m-ZrO2 (space group P21/c) with substitutional Y at 3.12% and Sc at 3.12% of cation sites plus charge-compensating vacancies at 1.56% of O sites, unstressed, disorder represented by a single Zr30YScO63 quasirandom cell; r²SCAN; mean static permittivity (at fixed strain) 19.8; lowest principal static permittivity (at fixed strain) 16.6; middle principal static permittivity (at fixed strain) 20.7; highest principal static permittivity (at fixed strain) 22.2
Pb-doped m-HfO2 (P21/c), 6.25 cat% Pb, with 3.12% compensating O vacancies, unstressed, disorder represented by a single Hf30Pb2O62 quasirandom cell; r²SCAN; mean static permittivity (at fixed strain) 18.8; lowest principal static permittivity (at fixed strain) 16.2; middle principal static permittivity (at fixed strain) 19.3; highest principal static permittivity (at fixed strain) 20.9
P21/c-phase ZrO2 with 6.25% of the cation sites taken by Y and 3.12% of the anion sites taken by F, unstressed, disorder represented by a single Zr30Y2O62F2 quasirandom cell; r²SCAN; mean static permittivity (at fixed strain) 19.7; lowest principal static permittivity (at fixed strain) 16.4; middle principal static permittivity (at fixed strain) 20.7; highest principal static permittivity (at fixed strain) 21.9
vacancy-compensated Mn-doped Pca2₁ HfO2, Mn on 6.25% of cation sites and vacancies on 3.12% of O sites, unstressed, disorder represented by a single Hf30Mn2O62 quasirandom cell; PBEsol; mean static permittivity (at fixed strain) 22.1; static permittivity along the long axis a (at fixed strain) 19.7; static permittivity along b (at fixed strain) 23.3; static permittivity along the polar axis c (at fixed strain) 23.3
vacancy-compensated Y-doped Pca2₁ HfO2, Y on 18.8% of cation sites and vacancies on 4.69% of O sites, unstressed, disorder represented by a single Hf26Y6O61 quasirandom cell; PBEsol (remark: the polar phase is strongly distorted); mean static permittivity (at fixed strain) 27.2; static permittivity along the long axis a (at fixed strain) 22.2; static permittivity along b (at fixed strain) 25.4; static permittivity along the polar axis c (at fixed strain) 33.9
tetragonal polymorph of ZrO2 (P42/nmc) with silicon replacing 18.8% of the host cations, unstressed, disorder represented by a single Zr26Si6O64 quasirandom cell; LDA (remark: the same calculation in r2SCAN+rVV10 missed its lab check; the tetragonal cell is distorted, and is tetragonal only on average); mean static permittivity (at fixed strain) 26.2; lowest principal static permittivity (at fixed strain) 20.4; middle principal static permittivity (at fixed strain) 25.3; highest principal static permittivity (at fixed strain) 32.8
Sc-doped m-ZrO2 (P21/c), 6.25 cat% Sc, with 1.56% compensating O vacancies, epitaxially strained to the (111) plane of the polar phase at +2% biaxial strain, in its own lowest-energy orientation, single Zr30Sc2O63 SQS; PBEsol (remark: not checked against measurements); mean static permittivity (at fixed strain) 21.8; static permittivity normal to the film (at fixed strain, with its long axis at about 55° to the film's normal, its twofold axis at about 55° to the film's normal and the normal within its obtuse angle) 22.4; mean optical permittivity 5.42; lowest principal static permittivity (at fixed strain) 18.5; middle principal static permittivity (at fixed strain) 23.1; highest principal static permittivity (at fixed strain) 23.7
Pb-doped m-ZrO2 (P21/c), 9.38 cat% Pb, with 4.69% compensating O vacancies, unstressed, disorder represented by a single Zr29Pb3O61 quasirandom cell; LDA; mean static permittivity (at fixed strain) 21.4; lowest principal static permittivity (at fixed strain) 18.3; middle principal static permittivity (at fixed strain) 22.6; highest principal static permittivity (at fixed strain) 23.5